ordered Cs<sub>1.5</sub>Rb<sub>0.5</sub>S in P-4m2, at 0.5 GPa by HSEsol → calculated VBM–CBM gap 2.8 eV
PbSrTe<sub>2</sub> in R-3m, at the lattice parameters of SrCaTe<sub>2</sub> by HSE06 → calculated VBM–CBM gap 2.1 eV
V<sub>6</sub>PbBa<sub>2</sub>O<sub>18</sub> in C222 by vdW-DF2 → calculated VBM–CBM gap 2.9 eV
Ga<sub>4</sub>As<sub>2</sub>BiP in I-4, +1.6% biaxial strain parallel to (110), zero out-of-plane strain by HSE06 → calculated VBM–CBM gap 0.4 eV
Ti2Ru in P-3m1 by PBEsol → calculated VBM–CBM gap 0.0 eV
TiTaSi<sub>4</sub> in Cm by r2SCAN → calculated VBM–CBM gap 0.0 eV
Li<sub>2</sub>GeSe<sub>2</sub>Te in Imm2, +3% (001) biaxial strain by HSE06 → calculated VBM–CBM gap 1.7 eV
MgHfO<sub>3</sub> (magnesium hafnate) in R3c, at the lattice parameters of MgTiO<sub>3</sub> by HSE06 → calculated VBM–CBM gap 7.3 eV